At the Eliashberg theory (on r²SCAN's linear response, with PBEsol's spin-orbit correction) level, PdAu2Pb2 [C2/c] shows a Sommerfeld coefficient γ (r2SCAN, SOC-corrected where applicable) of 8.23 mJ/(mol K²), an anisotropic Eliashberg Tc (r2SCAN, with any spin-orbit correction) of 2.2 K, an electron-phonon mass enhancement parameter λ of 0.83, an isotropic Eliashberg Tc of 2.2 K, a clean-limit London penetration depth (r2SCAN, with any spin-orbit correction) of 63 nm and an intrinsic coherence length ξ0 (r²SCAN, SOC-corrected where applicable) of 201 nm.
At the r²SCAN+U level, a (110)-oriented surface of mullite-type Bi2Fe4O9 shows a specific surface energy of 1.00 J/m^2.
At the r²SCAN+U level, Ca5VO6 [C2/m] shows a density of 3.68 g/cm3 and an E_hull (compound itself excluded from the hull) of 28 meV per atom.
According to G0W0 with spin-orbit coupling, AgMg2AlTe4 [I-42m] has a computed VBM–CBM gap of 2.99 eV.
According to Boltzmann equation in r²SCAN, with Sr's mass set to 40.1, pseudowollastonite-type SrSiO3 (temperature: 300, mass of: Sr, mass: 40.1) has a directionally averaged κL at 300 K from the r2SCAN phonon BTE with one element's mass altered of 3.49 W/m-K, a lattice thermal conductivity along the most conductive direction at 300 K (BTE, r2SCAN, atomic mass of one element changed) of 4.29 W/m-K, a minimum over directions of the lattice thermal conductivity κl at 300 K from r2SCAN Boltzmann transport with mass substitution on one element of 3.10 W/m-K, a κL,max/κL,min at 300 K (r²SCAN, BTE, mass of one element modified) of 1.38, an isotopically pure average lattice thermal conductivity at 300 K (r2SCAN, BTE, one element's mass changed) of 3.50 W/m-K and an average phonon linewidth-to-frequency ratio at 300 K from the r2SCAN Boltzmann transport equation with the mass of one element modified of 2.40 %.
At the r²SCAN+rVV10 level, a (101)-oriented surface of In4PbBi3 [I4/mcm] shows a specific surface energy of 0.51 J/m^2.
At the r²SCAN level, AgCdGaTe3 [Cm] shows a net spin moment of 0.00 μB/atom.
At the r²SCAN+rVV10 level, BaBiAs2 [C2/m] shows a volume per atom of 30.5 Å³ per atom.
According to r²SCAN, a (01-18)-oriented surface of ordered YMg1.5Zn1.5 [R3m] has a specific surface energy of 1.13 J/m^2.
According to Boltzmann equation in r²SCAN, Mg2NbN3 [C2/c] has a r2SCAN BTE lattice thermal conductivity at 300 K, averaged over x, y and z of 19.96 W/m-K, a minimum over directions of the lattice thermal conductivity κl at 300 K from r2SCAN Boltzmann transport of 13.96 W/m-K, a ratio of κL in the most conductive direction to that in the least conductive at 300 K (Boltzmann transport, r²SCAN) of 2.29, a mean phonon Γ/ω at 300 K (r2SCAN BTE) of 1.34 % and a r2SCAN BTE coherent share of κ_lat at 300 K of 2.10 %.
At the HSE06+D3 level, CsBeF3 [Pnma] shows a computed direct gap Eg^dir of 9.09 eV, a density of 3.69 g/cm3 and an E_hull (compound itself excluded from the hull) of -3 meV per atom.
At the Boltzmann equation in r²SCAN, with Zn's mass set to 24.3 level, ilmenite-type ZnTiO3 [R-3] (temperature: 300, mass of: Zn, mass: 24.3) shows a wave-like tunneling fraction of the lattice thermal conductivity at 300 K from the Boltzmann transport equation in r2SCAN with the mass of one element altered of 8.69 %, a four-phonon contribution to the total scattering rate of heat-carrying phonons at 300 K with one element's mass modified (BTE, r2SCAN) of 11.0 %, a mean free path above which phonons carry half of the heat at 300 K (Boltzmann transport equation, r²SCAN, altered mass for one element) of 35.7 nm, a lattice thermal conductivity along the a axis at 300 K from the Boltzmann transport equation in r2SCAN with the atomic mass of one element changed of 7.89 W/m-K, a phonon thermal conductivity along the b axis at T = 300 K from r²SCAN Boltzmann transport calculations with the mass of one atomic species modified of 7.89 W/m-K and a κL along c at 300 K (r2SCAN BTE, mass of one atomic species changed) of 6.31 W/m-K.
At the strained cells' stresses (r²SCAN+rVV10) level, Pb2Sb2Te4S [P-3m1] shows a longitudinal modulus used as AMSET input of 66 GPa.
According to r²SCAN, GdMgSn [I4/mmm] has a ΔEf of -0.65 eV atom⁻¹.
At the r²SCANh level, Ca5ZnO6 [C2/m] shows a volume per atom of 13.0 Å³ per atom.
According to r²SCAN, YMgGa3 [I-4m2] has a ΔEf of -0.47 eV atom⁻¹.